First-principles data

HSE06 hybrid DFT gives thortveitite-type In2O7Si2 a calculated band gap of 4.75 eV.
DFT (PBEsol) predicts that LiN4Ti4 [I4/mmm] has a density of 4.68 g/cm³, an energy above competing phases of 50 meV/atom and a states at Fermi level of 0.45 per eV per atom.